Relaxed structures from a DFT study of an In vacancy near the interface of Al2O3 on As-terminated In0.5Ga0.5As(001)

They can include metastable forms and reference structures, such as a clean host or a free molecule. Learned potentials proposed many of the starting structures, and made any amorphous part.

A periodic cell (Al116As112Ga48H8In47O162, net moment 1 μB), relaxed in HSE06:
493
Lattice="11.849 11.7451 0 -11.849 11.7451 0 -0.5169 -0.4714 31.2563" pbc="T T T"
As 4.162 4.76 0.205
As 0.916 12.44 0.213
As -3.896 13.79 0.239
As 7.964 13.859 0.19
As 4.151 16.388 0.165
As -3.705 7.742 0.29
As -10.943 12.601 0.25
As -3.713 19.503 0.275
As -1.217 4.785 0.438
H 5.232 5.83 0.368
As -1.212 16.567 0.397
H 5.23 17.443 0.355
As 0.655 6.453 0.516
As 0.663 18.207 0.454
As 3.457 9.345 0.609
As 9.595 9.738 0.616
As -2.221 9.693 0.651
As -8.126 9.887 0.86
In 5.784 8.73 1.534
In -0.051 14.474 1.536
Ga 2.668 11.469 1.595
Ga -9.098 12.068 1.645
In -5.958 8.585 1.709
In 5.779 14.642 1.651
In -6.045 14.824 1.665
In -0.2 2.722 1.773
Ga -3.302 11.743 1.753
Ga 8.591 11.839 1.814
Ga 2.615 17.368 1.836
In -0.145 20.37 1.762
Ga 2.623 5.701 1.925
Ga -2.824 5.916 1.892
In -0.121 8.591 1.879
Ga -2.787 17.733 1.887
As -9.861 9.87 2.655
As 4.138 13.055 2.992
As -4.388 4.329 3.093
As -1.75 13.138 3.113
As -7.609 13.295 3.145
As -4.4 16.227 3.139
As 4.278 18.756 3.128
As 4.19 7.208 3.169
As -4.546 10.178 3.241
As 7.246 10.2 3.152
As 1.441 4.104 3.331
As 1.412 10.132 3.293
As 1.413 15.83 3.276
As 10.223 12.84 3.352
As -1.678 7.289 3.519
As -1.627 19.123 3.501
Ga 8.804 14.475 4.541
In -6.145 11.681 4.647
In 5.683 11.673 4.633
Ga -3.119 14.605 4.591
Ga 3.011 20.32 4.567
In 5.737 5.771 4.692
Ga 2.817 8.646 4.689
Ga 8.681 8.852 4.721
In -0.231 11.625 4.658
Ga 2.883 14.47 4.663
In -0.085 17.425 4.735
In 5.857 17.371 4.689
In -0.109 5.637 4.787
Ga -3.142 8.756 4.796
Ga -9.054 14.494 4.859
As -10.52 12.796 5.869
As 7.34 7.284 6.129
As -7.693 10.17 6.098
As 4.148 10.174 6.133
As 10.106 10.351 6.051
As 1.448 13.047 6.114
As -4.496 13.14 6.084
As 7.321 13.137 6.066
As -1.774 16.028 6.142
As 4.196 15.976 6.139
As 1.517 18.995 6.069
As -1.777 4.187 6.152
As 4.212 4.276 6.197
As -4.518 7.217 6.16
As 1.47 7.188 6.177
As -1.766 10.207 6.217
In -0.038 2.653 7.437
Ga -9.103 11.702 7.538
In -0.106 20.55 7.475
Ga -3.116 5.725 7.592
Ga 2.824 5.735 7.64
In -6.098 8.724 7.6
In -0.148 8.67 7.619
In 5.756 8.733 7.621
Ga 2.789 11.604 7.632
Ga -3.145 11.689 7.61
Ga 8.718 11.724 7.56
In 5.782 14.54 7.637
In -0.133 14.556 7.572
Ga 2.831 17.508 7.563
Ga -3.125 17.561 7.586
In -6.046 14.566 7.652
As 1.42 4.227 9.009
As 7.386 10.213 9.042
As 10.123 13.128 9.025
As 1.444 16.057 9.03
As 4.171 18.962 9.045
As -1.727 19.06 8.993
As -4.495 4.299 9.089
As -1.77 7.21 9.074
As 4.176 7.226 9.072
As 1.433 10.143 9.105
As -10.382 10.178 9.055
As -4.489 10.191 9.066
As -7.662 13.075 9.072
As -1.744 13.122 9.057
As 4.169 13.081 9.095
As -4.468 16.087 9.083
In -0.166 -0.11 10.501
Ga -3.079 2.833 10.503
Ga 2.813 2.826 10.508
In -0.181 5.684 10.495
In -6.118 5.76 10.549
Ga -9.055 8.659 10.516
Ga -3.126 8.719 10.542
Ga 8.746 8.754 10.525
In -0.167 11.641 10.537
Ga -3.086 14.607 10.515
Ga 2.804 14.592 10.521
In -0.187 17.522 10.479
In 5.74 5.769 10.563
Ga 2.806 8.65 10.552
In -6.065 11.636 10.571
In 5.801 11.639 10.569
As -1.738 4.234 12.035
As 4.159 4.273 12.038
As -4.523 7.243 11.992
As 1.39 7.165 11.974
As -7.639 10.086 11.972
As 4.225 10.095 11.98
As -1.745 10.189 12.027
As 10.119 10.202 12.027
As -10.441 13.144 11.966
As -4.452 13.171 11.995
As 1.408 13.161 11.977
As 7.402 13.166 12.003
As -1.724 16.023 12.011
As 4.155 16.025 12.046
As 1.397 18.941 11.983
As -4.501 19.01 11.979
Ga -9.034 11.618 13.291
Ga 2.828 11.631 13.297
Ga -3.167 5.729 13.393
Ga -3.159 17.495 13.39
Ga 2.707 5.696 13.478
In -0.157 8.663 13.466
Ga -3.066 11.748 13.47
Ga 8.792 11.749 13.48
In -6.027 14.605 13.524
In 5.821 14.604 13.527
Ga 2.699 17.447 13.483
In -0.156 20.427 13.481
In -0.135 2.809 13.579
In -6.077 8.667 13.562
In 5.791 8.675 13.569
In -0.141 14.584 13.572
As -10.395 10.267 14.807
As 1.456 10.26 14.784
As -7.68 13.023 14.777
As 4.173 13.029 14.794
As -1.847 7.166 14.851
As 4.046 7.161 14.917
As -4.424 10.284 14.875
As 7.437 10.29 14.889
As -1.843 18.922 14.861
As 4.039 18.906 14.926
As -4.519 4.436 15.041
As -4.514 16.19 15.03
As -1.686 1.367 15.136
As 1.415 4.265 15.126
As -1.688 13.121 15.114
As 1.411 16.015 15.135
Ga -3.041 8.798 16.289
Ga 8.814 8.803 16.31
Ga -8.977 8.89 16.282
Ga 2.875 8.894 16.272
In -6.209 11.557 16.346
In 5.66 11.572 16.364
Ga -9.036 14.296 16.406
Ga 2.807 14.295 16.42
Ga -3.125 14.706 16.441
Ga -3.125 2.958 16.457
In -0.295 5.811 16.463
In -0.298 17.563 16.472
In -6.312 5.75 16.554
In 5.537 5.749 16.552
In -11.903 11.537 16.595
In -0.054 11.535 16.563
As -5.246 7.995 17.518
As 0.76 8.016 17.477
As 6.602 7.994 17.511
As 0.766 19.757 17.491
H -3.4 12.096 17.712
H 8.448 12.111 17.746
As -4.513 13.13 17.728
As -7.25 15.287 17.747
As -9.692 12.338 17.771
As 2.142 12.328 17.773
As 7.338 13.146 17.765
As 4.582 15.303 17.767
As -1.184 9.503 17.883
As -7.133 9.62 17.866
As 4.717 9.623 17.86
As -1.175 21.242 17.913
As -1.831 4.537 18.237
As -1.84 16.291 18.248
H 1.074 7.724 18.93
H 1.088 19.459 18.94
Al 3.032 3.954 19.434
Al 3.014 15.716 19.451
O 9.61 11.505 19.747
O 1.43 4.66 19.751
O -4.95 5.917 19.835
O -2.244 11.518 19.765
O 1.418 16.438 19.773
O -4.953 17.649 19.834
O 0.003 1.956 19.939
Al -0.147 3.746 19.856
Al -4.93 7.845 19.922
Al 6.926 7.849 19.909
O -0.003 13.742 19.929
Al -0.155 15.532 19.871
Al -3.185 5.74 19.959
Al -3.2 17.467 19.986
Al -10.269 12.8 20.065
Al 1.56 12.802 20.064
Al -4.401 13.496 20.149
O -4.912 9.611 20.216
O 6.946 9.619 20.198
Al 7.467 13.505 20.199
O -7.341 12.089 20.329
O 4.507 12.107 20.34
O -3.073 7.511 20.435
Al -1.463 12.865 20.425
O -3.065 19.24 20.408
Al -1.438 1.054 20.496
O -2.707 2.334 20.526
Al -3.532 10.674 20.499
Al 8.331 10.681 20.517
O -2.745 14.122 20.491
O 3.842 5.166 20.556
Al -6.239 10.811 20.622
Al 5.621 10.826 20.604
O 2.743 14.251 20.643
O 3.824 16.92 20.584
O -9.085 14.247 20.654
O -5.751 14.533 20.715
O 6.093 14.541 20.727
Al -7.346 13.698 20.774
Al 4.493 13.72 20.775
Al -6.365 5.75 20.87
Al 5.492 5.744 20.88
O -4.731 11.92 20.915
O 7.119 11.92 20.93
Al 2.155 5.836 21.042
O -6.394 7.51 21.116
O 5.464 7.511 21.09
Al 2.134 17.599 21.068
O -10.71 11.634 21.274
O 1.054 11.624 21.252
O 2.639 7.523 21.403
O 2.635 19.273 21.444
O -0.667 3.835 21.59
O -3.057 4.946 21.563
O 0.415 6.356 21.606
O -0.686 15.598 21.614
O -3.1 16.707 21.619
O 0.387 18.148 21.625
Al -2.006 20.008 21.667
Al -2.077 8.271 21.755
O -0.307 20.651 21.846
O -0.349 8.846 21.873
O -2.735 9.932 21.915
O 9.133 9.89 21.881
Al -2.484 3.312 22.025
Al 4.152 8.321 22.002
O -7.118 10.026 22.031
O 4.737 10.043 22.009
Al -2.526 15.065 22.021
Al -7.702 8.308 22.052
O -1.39 12.62 22.234
O -1.336 0.755 22.279
Al 0.625 10.371 22.336
O -5.584 5.128 22.387
Al 1.075 7.829 22.386
Al -11.204 10.42 22.367
O -5.599 16.854 22.409
Al 1.076 19.619 22.405
O 2.037 4.761 22.501
O -7.419 14.37 22.51
O 4.406 14.428 22.507
Al -5.655 15.051 22.471
Al 6.18 15.071 22.483
O 1.983 16.529 22.526
Al 0.236 4.946 22.627
O 7.805 14.311 22.645
Al 2.739 3.189 22.734
O -4.043 14.255 22.667
Al 0.183 16.75 22.654
Al 2.717 14.97 22.758
Al -3.908 5.802 22.875
Al -3.926 17.651 22.93
O -2.749 7.179 23.033
O 1.907 9.394 23.013
Al -2.08 11.115 23.032
O -2.563 18.918 22.989
O -9.928 9.42 23.051
Al 9.735 10.868 23.221
Al -0.416 1.86 23.331
O 1.258 2.443 23.301
Al -0.424 13.675 23.311
O 1.252 14.176 23.29
Al -7.063 10.95 23.601
Al 4.8 11.008 23.564
O -1.717 3.011 23.687
O 4.109 7.721 23.705
O -0.503 10.767 23.743
O 5.901 12.545 23.744
O -1.754 14.784 23.685
O -7.779 7.729 23.769
O -5.957 12.45 23.764
O -0.443 22.484 23.823
O -3.379 11.683 24.03
O 8.476 11.788 24.018
Al -4.377 13.168 24.029
Al 7.492 13.255 24.02
O 1.255 7.292 24.084
O -8.312 12.24 24.141
O 3.552 12.275 24.114
O 1.193 19.094 24.119
O 7.087 7.084 24.201
O -3.495 4.805 24.322
O -0.358 5.159 24.302
O -5.731 14.866 24.32
O 6.111 14.977 24.329
O -0.418 16.939 24.342
O -5.741 9.951 24.391
O 6.129 10.052 24.361
Al -7.209 13.658 24.442
Al 4.641 13.722 24.442
O -3.549 16.614 24.402
O -4.867 6.78 24.508
Al 2.584 8.567 24.54
O 9.046 9.457 24.516
O 3.244 3.281 24.617
Al -9.311 8.597 24.6
O 3.188 15.029 24.619
Al -3.052 19.483 24.613
Al 5.396 7.173 24.767
Al -3.133 7.52 24.768
O -2.898 9.203 24.802
O 3.762 9.97 24.82
Al -1.869 4.335 24.917
Al -6.584 7.155 24.918
O -8.102 9.968 24.886
Al -1.904 16.053 24.92
O 0.011 1.395 24.995
Al -4.133 10.337 24.975
Al 7.711 10.468 24.954
O -0.04 13.131 24.96
Al -5.192 4.81 25.063
Al -5.173 16.339 25.111
Al 1.549 2.39 25.205
Al 1.523 14.102 25.201
O 5.131 5.468 25.255
Al 0.851 6.067 25.31
Al -0.158 11.445 25.346
O 4.97 17.2 25.325
Al 0.753 17.902 25.349
Al -11.977 11.468 25.398
Al 3.012 11.434 25.646
Al -8.841 11.442 25.703
Al 3.616 4.599 25.804
O -3.942 13.385 25.8
O 7.898 13.451 25.796
Al 3.493 16.333 25.832
O 2.508 5.895 25.929
O 1.327 10.717 25.88
O -2.218 6.702 25.98
Al 5.315 9.845 25.971
Al -6.549 9.856 26.023
O -10.509 10.73 25.964
O 2.388 17.639 25.976
O -2.29 18.748 25.954
O 1.011 3.686 26.236
O 0.968 15.371 26.242
O 5.33 8.084 26.294
O 2.246 8.434 26.297
O -9.389 13.042 26.295
O 2.448 13.015 26.277
O -6.903 13.666 26.266
O 4.925 13.764 26.26
O -6.595 8.113 26.418
O 2.197 20.174 26.374
O -1.971 3.466 26.454
O -1.518 11.777 26.468
O 10.331 11.823 26.481
O -2.007 15.187 26.453
Al -2.334 1.696 26.599
O 7.108 10.233 26.582
O -4.806 10.298 26.613
Al -2.322 13.394 26.606
O -5.016 4.199 26.708
Al 6.55 14.184 26.694
Al -5.29 14.038 26.756
O -5.041 15.803 26.758
O 0.339 6.685 26.898
O 4.411 11.108 26.851
O -7.495 11.057 26.953
O 0.24 18.48 26.953
Al -1.242 7.473 27.223
O -0.714 9.191 27.228
Al 1.125 9.527 27.307
Al -1.332 19.33 27.28
O -0.728 21.016 27.295
O 3.546 3.84 27.442
Al 1.108 21.297 27.38
Al 2.167 6.981 27.454
Al -8.341 13.768 27.542
Al 3.483 13.753 27.532
O 3.425 15.572 27.472
Al 2.099 18.704 27.52
Al -1.235 10.767 27.947
Al 1.099 3.653 27.975
Al 5.21 7.608 28.029
Al 10.616 10.859 27.987
Al 1.107 15.37 27.973
O 3.843 6.513 28.237
Al -6.708 7.626 28.152
Al -4.175 9.994 28.242
Al 7.69 10.012 28.244
Al -2.165 3.727 28.301
Al -5.106 4.885 28.327
O -3.445 8.439 28.326
O 0.454 11.069 28.349
Al -2.171 15.429 28.31
Al -5.098 16.574 28.346
O 3.785 18.259 28.29
O -2.485 1.949 28.367
O 6.588 6.567 28.421
O 8.416 8.454 28.358
O -11.398 11.142 28.409
O -4.96 13.702 28.415
O -2.481 13.654 28.371
O 6.885 13.799 28.355
O -5.3 6.61 28.492
O 1.86 2.138 28.615
O 1.785 8.43 28.63
Al 4.749 11.22 28.616
O 1.829 13.829 28.613
O -0.497 4.104 28.684
O 1.7 5.263 28.707
O -2.81 11.085 28.684
O 9.033 11.129 28.693
Al -7.132 11.183 28.71
O -0.507 15.819 28.668
O 1.648 17.031 28.693
O 1.723 20.19 28.734
O -3.398 4.939 28.757
O -1.487 6.748 28.843
O 4.711 9.148 28.756
O -3.398 16.632 28.763
O -1.546 18.487 28.848
O -7.409 13.056 28.921
O 4.453 13.073 28.888
Al 3.616 4.877 28.964
O -7.242 9.117 28.971
O 6.542 11.176 28.98
Al 3.598 16.608 28.975
Al -3.402 6.859 29.1
O -5.328 11.103 29.052
Al -3.429 18.597 29.112
O 2.976 11.025 29.153
Al -3.848 12.515 29.203
Al 7.966 12.569 29.155
O -6.413 15.809 29.219
O 5.406 15.849 29.161
O -8.912 11.039 29.282
Al 1.532 12.16 29.326
Al -0.114 17.455 29.308
Al -0.066 5.72 29.362
Al -10.319 12.238 29.372
Al 3.065 9.267 29.554
Al 5.676 14.111 29.648
Al -8.903 9.288 29.693
Al -6.172 14.067 29.692
H 9.484 9.445 30.434
H -2.363 9.433 30.465

A periodic cell (Al116As112Ga48H8In47O162, charge -1), relaxed in HSE06:
493
Lattice="11.849 11.7451 0 -11.849 11.7451 0 -0.5169 -0.4714 31.2563" pbc="T T T"
As 4.156 4.769 0.203
As 0.941 12.462 0.222
As -10.937 12.63 0.233
As -3.91 13.796 0.241
As 7.956 13.861 0.204
As 4.15 16.383 0.16
As -3.723 7.743 0.292
As -3.696 19.504 0.275
As -1.197 4.86 0.404
H 5.235 5.833 0.353
As -1.212 16.561 0.397
H 5.234 17.433 0.358
As 0.683 6.508 0.505
As 0.662 18.203 0.467
As 3.489 9.358 0.628
As 9.61 9.738 0.622
As -2.238 9.694 0.656
As -8.124 9.89 0.847
In 5.82 8.759 1.569
Ga 2.681 11.476 1.61
Ga -9.114 12.069 1.643
In -0.052 14.479 1.552
In -0.224 2.778 1.716
In -5.973 8.583 1.716
In 5.78 14.639 1.667
In -6.059 14.828 1.679
Ga -3.314 11.743 1.761
Ga 8.621 11.843 1.846
Ga 2.617 17.357 1.84
In -0.155 20.358 1.799
Ga 2.632 5.727 1.936
Ga -2.828 5.926 1.887
In -0.131 8.612 1.893
Ga -2.782 17.735 1.895
As -9.858 9.864 2.651
As 4.151 13.046 3.01
As -4.384 4.333 3.094
As -1.756 13.134 3.118
As -7.622 13.292 3.146
As -4.401 16.226 3.142
As 4.266 18.753 3.137
As 4.21 7.219 3.179
As -4.557 10.174 3.248
As 7.313 10.181 3.193
As 1.441 4.113 3.307
As 1.418 10.137 3.302
As 10.279 12.901 3.298
As 1.419 15.824 3.289
As -1.678 7.288 3.522
As -1.638 19.109 3.529
Ga 8.819 14.461 4.527
In 5.722 11.662 4.633
Ga -3.122 14.604 4.601
Ga 2.984 20.303 4.585
In 5.753 5.78 4.709
Ga 2.83 8.648 4.699
In -0.232 11.624 4.666
In -6.16 11.677 4.652
Ga 2.891 14.46 4.673
In -0.075 17.426 4.746
In 5.851 17.365 4.69
In -0.103 5.629 4.786
Ga -3.147 8.75 4.799
Ga 8.778 8.891 4.861
Ga -9.064 14.505 4.861
As 10.304 10.47 5.909
As -10.528 12.797 5.85
As -1.775 4.181 6.149
As -7.707 10.161 6.101
As 4.169 10.168 6.137
As 1.451 13.039 6.124
As -4.505 13.133 6.088
As 7.375 13.092 6.075
As -4.491 19.02 6.144
As 1.49 19.003 6.109
As 4.213 4.279 6.194
As -4.522 7.209 6.163
As 1.473 7.184 6.178
As -1.769 10.201 6.221
As -1.774 16.022 6.15
As 4.208 15.959 6.151
In -0.055 2.626 7.44
Ga 8.812 11.578 7.5
Ga -9.139 11.679 7.537
In -0.235 20.569 7.46
Ga -3.116 5.712 7.59
Ga 2.819 5.723 7.644
In -6.11 8.714 7.6
In -0.149 8.662 7.62
In 5.769 8.714 7.635
Ga 2.8 11.591 7.632
Ga -3.153 11.68 7.613
In -0.138 14.547 7.578
In 5.815 14.501 7.617
Ga -3.135 17.544 7.61
Ga 2.823 17.499 7.559
In -6.066 14.55 7.655
As 1.411 4.209 9.006
As -10.413 10.134 9.04
As 7.398 10.194 9.047
As 10.11 13.081 9.012
As 1.445 16.042 9.037
As 4.167 18.947 9.05
As -1.73 19.016 9.028
As -4.491 4.279 9.087
As -1.773 7.2 9.076
As 4.17 7.213 9.077
As 1.436 10.132 9.106
As -4.498 10.179 9.069
As -7.682 13.052 9.07
As -1.75 13.109 9.064
As 4.183 13.067 9.093
As -4.481 16.057 9.092
In -0.163 -0.129 10.492
Ga -3.071 2.8 10.488
Ga 2.803 2.809 10.508
In -6.117 5.741 10.542
In -0.184 5.668 10.495
Ga -3.131 8.707 10.542
Ga 8.734 8.72 10.528
In -0.169 11.627 10.536
Ga -3.097 14.587 10.525
Ga 2.809 14.573 10.516
In -0.193 17.492 10.496
Ga 2.779 20.395 10.508
In 5.732 5.75 10.567
Ga 2.803 8.634 10.557
In -6.08 11.622 10.572
In 5.81 11.611 10.561
As -1.744 4.214 12.032
As 4.148 4.255 12.043
As 1.383 7.149 11.98
As -4.528 7.228 11.993
As -7.65 10.069 11.976
As 4.22 10.082 11.985
As -1.749 10.176 12.03
As 10.115 10.183 12.024
As -10.445 13.124 11.97
As -4.463 13.15 12.003
As 1.407 13.145 11.979
As 7.4 13.148 12.001
As -1.731 15.995 12.028
As 4.154 16.011 12.046
As 1.394 18.924 11.989
As -4.512 18.985 11.993
Ga -9.039 11.603 13.299
Ga 2.821 11.612 13.3
Ga -3.17 5.713 13.39
Ga -3.169 17.472 13.399
Ga 2.697 5.677 13.483
In -0.162 8.651 13.471
Ga -3.073 11.732 13.476
Ga 8.789 11.726 13.472
In -6.039 14.588 13.529
In 5.82 14.586 13.521
Ga 2.696 17.433 13.482
In -0.163 20.412 13.479
In -0.14 2.792 13.576
In -6.084 8.651 13.564
In 5.781 8.654 13.57
In -0.145 14.559 13.58
As 1.447 10.249 14.797
As -10.402 10.25 14.813
As -7.688 13.007 14.791
As 4.166 13.017 14.794
As 4.036 7.142 14.925
As -1.855 7.152 14.855
As -4.429 10.268 14.882
As 7.43 10.273 14.887
As -1.849 18.905 14.864
As 4.034 18.886 14.933
As -4.523 4.419 15.041
As -4.523 16.167 15.04
As -1.691 1.349 15.135
As 1.404 4.246 15.134
As -1.695 13.1 15.127
As 1.407 15.999 15.138
Ga -3.046 8.784 16.298
Ga 8.808 8.788 16.308
Ga -8.984 8.873 16.285
Ga 2.867 8.874 16.275
Ga -3.128 2.939 16.45
In -6.207 11.548 16.358
In 5.648 11.551 16.356
Ga -9.048 14.28 16.417
Ga 2.801 14.283 16.42
In -0.308 5.795 16.468
Ga -3.133 14.686 16.451
In -0.306 17.545 16.475
In 5.534 5.732 16.556
In -11.912 11.52 16.598
In -0.064 11.52 16.583
In 5.536 17.476 16.56
As -5.255 7.984 17.516
As 0.754 7.996 17.483
As 6.593 7.984 17.51
As 0.757 19.74 17.498
H -3.402 12.084 17.73
H 8.441 12.089 17.733
As -9.709 12.327 17.788
As 2.133 12.328 17.784
As -4.514 13.116 17.75
As 7.332 13.125 17.753
As -7.264 15.273 17.765
As 4.578 15.278 17.777
As -1.188 9.482 17.9
As -7.142 9.608 17.869
As 4.707 9.61 17.862
As -1.185 21.226 17.917
As -1.849 4.523 18.246
As -1.85 16.268 18.247
H 1.074 7.703 18.935
H 1.077 19.444 18.949
Al 3.016 3.959 19.441
Al 3.007 15.714 19.449
O 9.601 11.514 19.744
O 1.415 4.666 19.758
O -4.968 5.911 19.84
O -2.252 11.509 19.752
O 1.407 16.42 19.771
O -4.962 17.652 19.833
Al -0.161 3.752 19.863
Al -4.934 7.849 19.913
Al 6.921 7.849 19.905
Al -0.168 15.501 19.869
O -0.002 1.963 19.97
Al -3.209 5.722 19.974
O -0.01 13.713 19.972
Al -3.207 17.464 19.977
Al -10.277 12.797 20.082
Al 1.562 12.8 20.077
O -4.911 9.616 20.211
O 6.945 9.619 20.197
Al -4.385 13.49 20.175
Al 7.469 13.494 20.179
O -7.343 12.097 20.332
O 4.518 12.111 20.32
O -3.072 7.495 20.404
O -3.068 19.237 20.403
Al -1.448 1.057 20.502
O -2.715 2.34 20.528
Al -3.526 10.679 20.522
Al 8.331 10.678 20.516
Al -1.453 12.801 20.505
O -2.722 14.084 20.528
O 3.827 5.17 20.566
Al -6.236 10.819 20.62
Al 5.621 10.826 20.602
O 3.82 16.92 20.578
O -9.098 14.253 20.669
O 2.743 14.254 20.669
O -5.747 14.538 20.712
O 6.109 14.545 20.713
Al -7.345 13.712 20.76
Al 4.506 13.725 20.751
Al -6.373 5.756 20.886
Al 5.481 5.753 20.877
O -4.736 11.918 20.936
O 7.121 11.918 20.933
Al 2.138 5.844 21.046
O -6.397 7.518 21.11
O 5.456 7.518 21.088
Al 2.13 17.593 21.064
O -10.711 11.626 21.289
O 1.112 11.625 21.277
O 2.636 7.526 21.405
O 2.636 19.268 21.443
O -0.695 3.869 21.591
O -3.097 4.966 21.603
O 0.399 6.386 21.603
O -0.705 15.616 21.596
O -3.108 16.708 21.608
O 0.393 18.14 21.627
Al -2.024 8.257 21.671
Al -2.007 19.999 21.664
O -0.321 8.884 21.853
O -2.724 9.887 21.887
O 9.138 9.883 21.876
O -0.306 20.637 21.861
Al -2.506 3.33 22.017
Al -7.704 8.317 22.042
Al 4.146 8.325 22.004
O -7.119 10.036 22.03
O 4.734 10.044 22.006
Al -2.517 15.072 22.019
O -1.344 0.741 22.28
O -1.36 12.492 22.287
O -5.6 5.133 22.411
Al 1.081 7.855 22.383
Al -11.201 10.405 22.377
Al 0.631 10.401 22.367
O -5.608 16.871 22.407
Al 1.081 19.602 22.418
O 2.001 4.765 22.503
O -7.427 14.392 22.503
O 4.421 14.41 22.494
Al -5.668 15.071 22.462
Al 6.186 15.075 22.464
O 1.987 16.508 22.512
Al 0.202 4.983 22.63
Al 0.189 16.73 22.64
Al 2.719 3.193 22.714
O -4.054 14.298 22.658
O 7.804 14.307 22.654
Al 2.712 14.937 22.712
Al -3.923 5.889 22.921
Al -3.927 17.643 22.923
O -2.613 7.183 22.994
O 1.919 9.403 23.026
O -2.575 18.915 22.986
O -9.926 9.403 23.061
Al -2.124 10.864 23.226
Al 9.736 10.856 23.221
Al -0.422 1.845 23.327
O 1.249 2.431 23.295
Al -0.435 13.596 23.329
O 1.24 14.169 23.291
Al -7.066 10.971 23.593
Al 4.795 10.988 23.569
O -1.732 2.999 23.671
O 4.103 7.726 23.709
O 5.896 12.506 23.747
O -1.745 14.751 23.674
O -7.752 7.732 23.755
O -0.453 10.729 23.824
O -5.962 12.479 23.765
O -0.443 22.477 23.828
O -3.392 11.766 24.022
O 8.47 11.77 24.013
Al -4.387 13.228 24.024
Al 7.479 13.232 24.014
O 1.24 7.299 24.08
O -8.316 12.249 24.134
O 3.543 12.265 24.107
O 1.225 19.056 24.121
O 7.085 7.056 24.226
O -0.398 5.173 24.314
O -4.782 7.013 24.297
O -5.733 14.886 24.318
O 6.115 14.919 24.314
O -0.41 16.92 24.325
O -3.521 4.851 24.376
O -5.735 9.992 24.389
O 6.126 10.018 24.362
Al -7.218 13.678 24.439
Al 4.636 13.699 24.425
O -3.538 16.602 24.391
O -2.823 9.431 24.535
O 9.044 9.442 24.517
O 3.229 3.288 24.61
Al -3.064 7.71 24.643
Al -9.285 8.572 24.6
Al 2.578 8.572 24.551
O 3.215 15.042 24.6
Al -3.047 19.466 24.619
Al -6.48 7.191 24.84
Al 5.388 7.179 24.775
O 3.762 9.972 24.837
Al -1.882 4.287 24.895
O -8.093 9.968 24.878
Al -1.893 16.035 24.901
O -0.002 1.392 24.995
Al -4.154 10.447 24.963
Al 7.706 10.449 24.95
O -0.02 13.143 24.998
Al -5.176 4.671 25.086
Al -5.175 16.368 25.104
Al 1.542 2.387 25.198
Al 1.535 14.135 25.19
O 5.11 5.474 25.253
Al 0.823 6.09 25.313
O 5.084 17.227 25.28
Al 0.803 17.831 25.341
Al -11.973 11.462 25.403
Al -0.128 11.463 25.399
Al -8.836 11.442 25.694
Al 3.024 11.45 25.658
Al 3.595 4.609 25.799
O -3.957 13.408 25.812
O 7.9 13.422 25.798
Al 3.574 16.352 25.8
O 2.479 5.9 25.932
O 1.357 10.741 25.931
O -2.273 6.975 25.965
Al 5.315 9.844 25.981
Al -6.541 9.851 26.012
O -10.501 10.731 25.964
O 2.463 17.649 25.954
O -2.275 18.732 25.952
O 0.996 3.68 26.227
O 4.935 13.735 26.247
O 0.986 15.43 26.218
O 5.325 8.085 26.304
O 2.229 8.436 26.306
O -9.39 13.042 26.286
O 2.461 13.046 26.266
O -6.913 13.694 26.265
O -1.984 3.455 26.446
O -6.546 8.104 26.379
O -1.996 15.194 26.448
O 2.226 20.179 26.373
O -1.523 11.796 26.484
O 10.334 11.805 26.487
Al -2.334 1.674 26.61
O 7.107 10.239 26.583
O -4.755 10.264 26.602
Al -2.334 13.411 26.609
Al 6.552 14.107 26.732
O 6.826 15.87 26.732
Al -5.302 14.07 26.762
O -5.042 15.833 26.753
O 0.305 6.708 26.896
O -7.467 11.069 26.932
O 4.419 11.115 26.859
O 0.283 18.456 26.924
Al -1.25 7.542 27.244
O -0.704 9.246 27.262
Al 1.139 9.553 27.335
Al -1.284 19.302 27.256
O -0.709 20.998 27.286
O 3.521 3.853 27.441
O 3.484 15.591 27.44
Al 1.126 21.294 27.379
Al 2.148 6.983 27.466
Al -8.353 13.779 27.538
Al 3.499 13.772 27.524
Al 2.129 18.703 27.505
Al 1.102 3.663 27.965
Al 5.204 7.613 28.04
Al -1.225 10.818 27.985
Al 10.622 10.833 27.991
Al 1.113 15.393 27.956
Al -6.679 7.621 28.117
O 3.833 6.522 28.237
Al 7.691 10.009 28.247
Al -2.161 3.713 28.307
Al -5.095 4.863 28.333
Al -4.167 10.016 28.262
Al -2.162 15.45 28.309
Al -5.098 16.591 28.348
O 3.814 18.259 28.276
O -2.478 1.94 28.372
O 6.583 6.579 28.431
O -3.455 8.465 28.383
O 8.412 8.456 28.36
O -11.392 11.128 28.405
O 0.462 11.12 28.368
O -4.966 13.733 28.421
O -2.484 13.678 28.374
O 6.892 13.763 28.386
O -5.278 6.594 28.459
O 1.855 2.139 28.602
O 1.784 8.446 28.646
Al 4.752 11.222 28.625
O 1.848 13.864 28.599
O -0.497 4.108 28.67
O -3.388 4.93 28.744
O 1.685 5.285 28.694
O -2.81 11.117 28.705
O 9.039 11.12 28.699
Al -7.129 11.2 28.692
O -0.494 15.832 28.659
O 1.673 17.033 28.682
O 1.741 20.179 28.727
O -1.503 6.76 28.835
O 4.706 9.156 28.76
O -3.393 16.651 28.756
O -1.518 18.487 28.833
O -7.222 9.113 28.934
O -7.414 13.068 28.912
O 4.457 13.081 28.884
Al 3.612 4.888 28.965
O -5.332 11.129 29.029
O 6.544 11.163 28.993
Al 3.62 16.608 28.966
Al -3.409 6.862 29.102
Al -3.412 18.605 29.114
O 2.979 11.036 29.16
Al 7.973 12.548 29.192
Al -3.849 12.55 29.21
O -6.422 15.823 29.207
O 5.421 15.842 29.175
O -8.902 11.031 29.254
Al 1.553 12.196 29.34
Al -0.094 17.458 29.325
Al -0.088 5.725 29.363
Al -10.313 12.234 29.365
Al 3.068 9.278 29.574
Al -8.877 9.279 29.677
Al -6.185 14.083 29.698
Al 5.68 14.105 29.678
H -2.322 21.172 30.444
H -2.369 9.435 30.474
